DFT results

With r²SCAN+rVV10, we obtain for CsBeP (space group P4/nmm) an electrons per atom (filled shells, Cs 5p) of 5.9, a band centre from the Fermi level (filled shells, Cs 5p) of -9.95 eV, an electrons per atom (filled shells, P 3p) of 4.0 and a band centre from the Fermi level (filled shells, P 3p) of -2.27 eV.
With r²SCAN+rVV10 shifted to the HSE06 gap, we obtain for Gd3CI3 (space group P21/m) a calculated onset above band gap of 0.02 eV, an onset of direct absorption at 10 per μm of 0.27 eV, a direct absorption at 589 nm of 13 per μm and an efficiency of an ideal solar cell 0.5 μm thick by direct absorption of 2.7 %.
Calculations on Ba2CuMnAl2F14 (space group C2/c) with r²SCAN+U yield a quadrupole coupling size (Cu) of 111 MHz, a highest NQR line (Cu) of 58.9 MHz, a field gradient Vzz (Mn) of 3.98 ×10²¹ V/m², a field gradient's asymmetry (Mn) of 0.98, a quadrupole coupling size (Mn) of 31.8 MHz and a highest NQR line (Mn) of 8.43 MHz.
With r²SCAN+rVV10, we obtain for ThHTeI (space group R3m) a field gradient Vzz (Th) of 13.2 ×10²¹ V/m², a field gradient's asymmetry (Th) of 0.00, a quadrupole coupling size (Th) of 994 MHz, a highest NQR line (Th) of 298 MHz, a field gradient Vzz (H) of -0.41 ×10²¹ V/m² and a field gradient's asymmetry (H) of 0.00.
With r2SCAN meta-GGA, we obtain for Cu2(CH4N2S)(CN)2 (space group P21) an electrons per atom (filled shells, Cu 3d) of 9.7, a band centre from the valence band top (filled shells, Cu 3d) of -1.53 eV, an electrons per atom (filled shells, C 2p) of 2.4, a band centre from the valence band top (filled shells, C 2p) of -5.13 eV, an electrons per atom (filled shells, N 2p) of 3.9 and a band centre from the valence band top (filled shells, N 2p) of -5.89 eV.
With r2SCAN meta-GGA, we obtain for Co3Pd5 (space group P4/mmm) a resistivity times mean free path along worst axis of 14.6 ×10⁻¹⁶ Ω m² and a spin polarisation of current of 43 %.
Calculations on Ba2Zn5Si (space group Cmcm) with r2SCAN meta-GGA yield a field gradient Vzz (Si) of -1.71 ×10²¹ V/m² and a field gradient's asymmetry (Si) of 0.36.
Calculations on SrSnVF6 (space group P-31c) with r²SCAN+U yield an electron effective mass of 1.00 electron masses.
With HSE06 hybrid DFT, we obtain for KNa(BH4)2 (space group R-3m) a calculated band gap of 7.68 eV.
With r2SCAN meta-GGA, we obtain for Ta3GeC (space group Cmcm) a shear modulus of 120 GPa, a Young's modulus of 310 GPa, a Poisson ratio of 0.29, a density of 14.3 g/cm³, a hydrostatic bulk modulus of 241 GPa and a universal anisotropy index of 0.39.
With r2SCAN meta-GGA, we obtain for NiPd5As (space group P4/mmm) an electrons per atom (filled shells, Ni 3d) of 8.5, a band centre from the Fermi level (filled shells, Ni 3d) of -2.71 eV, an electrons per atom (filled shells, Pd 4d) of 9.3, a band centre from the Fermi level (filled shells, Pd 4d) of -2.86 eV, an electrons per atom (filled shells, As 4s) of 1.6 and a band centre from the Fermi level (filled shells, As 4s) of -12.22 eV.
Calculations on BaBSe3 (space group C2/m) with r²SCAN+rVV10 yield a reflectance (450 nm) of 12 %, a reflectance (550 nm) of 35 %, a reflectance (633 nm) of 38 % and a reflectance (650 nm) of 39 %.
Calculations on Ag5BrCl5 (space group C2/m) with r2SCAN meta-GGA yield a volume of 22.8 Å³ per atom.
With r²SCAN+U, we obtain for La3Ti4O12 (space group Pnma) a nearest neighbours (Ti–O) of 1.91 Å and a nearest neighbours (La–O) of 2.41 Å.
With r²SCAN shifted to the HSE06 gap, we obtain for Sr4Zr4O11 (space group P1) a refractive index at long wavelengths of 2.28, an electronic permittivity of 5.18, a refractive index at 589 nm of 1.99, a birefringence at long wavelengths of 0.117, a birefringence at 589 nm of 0.696 and an onset of direct absorption at 1 per μm of 1.32 eV.
Calculations on Li3Pu3SnS8 (space group R-3m) with r2SCAN meta-GGA yield a magnetic moment of 1.00 μB per atom.